Calculated properties

Formula, System, Theory, Result
fifth intermediate in the aqueous cleavage of the Si-O bond of SiF3-OSi(OH)3 (a cluster model of SiO2) by OH⁻, "6 further explicit waters, etchant at 1 mol/L, associative path; at this point: adduct", ωB97M-V/SMD//B3LYP-D4, Si-O Wiberg bond order (bond to the leaving group) 0.26; intrinsic atomic orbital charge on the central Si 1.95 e; intrinsic atomic orbital charge on the leaving O -0.85 e
sixth transition state in the aqueous cleavage of the Si-O bond of Si(NH2)3-OSiH3 (a cluster model of silicon oxynitride) by H2PO4⁻, "3 further explicit waters, etchant at 1 mol/L, associative path; at this point: Si-O breaks and H transfer", ωB97M-V/SMD//B3LYP-D4, Si-O Wiberg bond order (bond to the leaving group) 0.12; intrinsic atomic orbital charge on the central Si 1.78 e; intrinsic atomic orbital charge on the leaving O -0.92 e
"the first transition state in the aqueous cleavage of the Si-O bond of SiF-O at a corner of the prism Si6O9, on the edge between its two triangles, whose other corners bear H (a cluster model of SiO2) by acid hydrolysis with H3O⁺", "3 further explicit waters, etchant at 1 mol/L, associative path; at this point: Si-O forms", ωB97M-V/SMD//B3LYP-D4, Si-O Wiberg bond order (bond to the leaving group) 0.70; intrinsic atomic orbital charge on the central Si 1.97 e; intrinsic atomic orbital charge on the leaving O -1.00 e; Si-O Wiberg bond order (forming bond) 0.19
second saddle point for aqueous scission of the Si-O bond in Si(CH3)(OH)2-OSiH3 by the OH⁻ anion (low-k SiCOH cluster model), "1 further explicit water, etchant at 1 mol/L, associative path; at this point: Si-O breaks", ωB97M-V/SMD//B3LYP-D4, Si-O Wiberg bond order (bond to the leaving group) 0.25; intrinsic atomic orbital charge on the central Si 1.79 e; intrinsic atomic orbital charge on the leaving O -1.05 e